First-principles data

Fe3Co4Ni2Sn3 [P-3m1] by r2SCAN meta-GGA => density of states within about 0.4 eV of the Fermi level 0.520 states/eV per atom, spin polarisation near the Fermi level -41.85 %, largest spin moment on one atom 3.186 μB
SnSi11 [P3m1], -2.25% biaxial strain in (0001), no Poisson relaxation by rSCAN => density of states within about 0.4 eV of the Fermi level 0.068 states/eV per atom
InLiO [P-42m] by PW91 => density of states within about 0.4 eV of the Fermi level 0.303 states/eV per atom
Ti3ReS5Se3 [P3m1] by r2SCAN+D3(BJ)-ATM => density of states within about 0.4 eV of the Fermi level 0.339 states/eV per atom
Pt2S2SeTe [Pm] by PBE+D3(BJ) => density of states within about 0.4 eV of the Fermi level 0.373 states/eV per atom
Ti3C2Si [P63/mmc] by DFT (PBE) => density of states within about 0.4 eV of the Fermi level 0.315 states/eV per atom
Mo3ReS7Se [P3m1], under biaxial strain of +2% in the (0001) plane by DFT-LDA (remark: doubtful) => density of states within about 0.4 eV of the Fermi level 0.273 states/eV per atom, spin polarisation near the Fermi level 10.35 %
TaWSe2Te2 [P3m1] by r2SCAN meta-GGA (remark: doubtful) => density of states within about 0.4 eV of the Fermi level 0.438 states/eV per atom
ordered NbSe1.5Te0.5 [P3m1] by PBE+D3(BJ) (remark: doubtful) => density of states within about 0.4 eV of the Fermi level 0.772 states/eV per atom
Ba4As3 [I-43d] by r2SCAN meta-GGA (remark: doubtful) => density of states within about 0.4 eV of the Fermi level 0.675 states/eV per atom
ordered TiSi0.75Ge0.25 [Pmmm], under biaxial strain of -1% in the (010) plane by DFT (PBEsol) => density of states within about 0.4 eV of the Fermi level 0.616 states/eV per atom, mean in-plane stress, positive in tension -2.374 GPa
InCuS [Pma2] by rVV10 => density of states within about 0.4 eV of the Fermi level 0.200 states/eV per atom